Computed values

Calculations on MoO2Cl2 adsorbed on a full inhibitor layer of methanesulfonic acid (bound by MeSO3H + NH2* → CH3SO3* + NH3; 3.4 per nm²) on non-crystalline Si3N4 with 4.3 surface NH2 and 4.3 surface NH per square nanometer (supercell area of 1.16 nm²) with r2SCAN+rVV10 (remark: not checked against measurements; one patch of a glass that a learned potential made; the slab has a lower form) yield a molecular adsorption energy (negative if bound) of -0.80 eV. With rev-vdW-DF2//r2SCAN+rVV10, we obtain for MoOCl4 adsorbed on clean C54-TiSi2(001) (supercell area of 1.57 nm²) (remark: not checked against measurements; a lower, reacted state exists; the slab has a lower form) a molecular adsorption energy (negative if bound) of -6.35 eV. With optB88-vdW//r2SCAN+rVV10, we obtain for HfCl4 adsorbed on Si(100) (2×1) reconstructed surface with every dimer atom capped by one Cl (supercell area of 1.18 nm²) (remark: not checked against measurements) a molecular adsorption energy (negative if bound) of -0.44 eV. Calculations on Mo(CO)6 adsorbed on bare W(110) slab (supercell area of 1.13 nm²) with r2SCAN+rVV10 (remark: the adsorbed molecule has a nearly broken bond) yield a molecular adsorption energy (negative if bound) of -5.52 eV. With RPBE//r2SCAN+rVV10, we obtain for tricarbonyl(trimethylenemethane)ruthenium adsorbed on Ru(0001), with a quarter layer of O in hcp hollows (2×2) (1.01 nm² cell) (remark: not checked against measurements) a molecular adsorption energy (negative if bound) of -0.12 eV. Calculations on aniline adsorbed on hydrogen-passivated Si0.5Ge0.5(100)-(2×1) surface with a single H on every dimer atom (supercell area of 1.22 nm²) with optB88-vdW//r2SCAN+rVV10 (remark: not checked against measurements; one random arrangement of the alloy) yield a molecular adsorption energy (negative if bound) of -0.51 eV. With r2SCAN+rVV10, we obtain for (diethylamino)trimethylsilane adsorbed on amorphous HfO2 film surface with an areal OH density of 6.7/nm² (supercell area of 1.19 nm²) (remark: not checked against measurements; one patch of a glass that a learned potential made) a molecular adsorption energy (negative if bound) of -1.11 eV. With RPBE//r2SCAN+rVV10, we obtain for MoCl5 adsorbed on bare NiSi(010), in the setting Pnma, whose b is the shortest axis (1.13 nm² cell) (remark: not checked against measurements; the slab has a lower form) a molecular adsorption energy (negative if bound) of -2.16 eV. With optB88-vdW//r2SCAN+rVV10, we obtain for (1,3-cyclohexadiene)(p-cymene)ruthenium adsorbed on a full inhibitor layer of bis(dimethylamino)dimethylsilane (bound by SiMe2(NMe2)2 + H* → SiC4H12N* + C2H7N; 0.7 per nm²) on methyl-functionalized amorphous SiO2 (model of SiOCH) with 2.8 Si-CH3/nm² and 1.4 OH/nm² (supercell area of 1.45 nm²) (remark: not checked against measurements; one patch of a glass that a learned potential made; the slab may have a lower form) a molecular adsorption energy (negative if bound) of -1.13 eV. With r2SCAN+rVV10, we obtain for bis(ethylcyclopentadienyl)ruthenium adsorbed on a full inhibitor layer of (dimethylamino)trimethylsilane (bound by SiMe3(NMe2) + H* → SiC3H9* + C2H7N; 2.7 per nm²), less one molecule per cell, on amorphous Al2O3 with 7.2 OH per nm² (1.11 nm² cell) (remark: not checked against measurements; one patch of a glass that a learned potential made; the slab has a lower form) a molecular adsorption energy (negative if bound) of -0.92 eV. Calculations on HfCl4 adsorbed on a full inhibitor layer of aniline (bound by aniline → C6H6N* + ½ H2; 4.3 per nm²) on NiAl(110) (clean surface) (supercell area of 0.92 nm²) with optB88-vdW//r2SCAN+rVV10 (remark: not checked against measurements) yield a molecular adsorption energy (negative if bound) of -0.50 eV. With rev-vdW-DF2//r2SCAN+rVV10, we obtain for MoCl5 adsorbed on a full inhibitor layer of trimethoxy(phenyl)silane (bound by SiPh(OMe)3 → SiC9H13O3* + ½ H2; 1.3 per nm²), less one molecule per cell, on bare Mo(110) (1.54 nm² cell) (remark: not checked against measurements; a better pose may have been missed; the adsorbed precursor is ionized, so this holds only at about one per cell) a molecular adsorption energy (negative if bound) of -1.00 eV.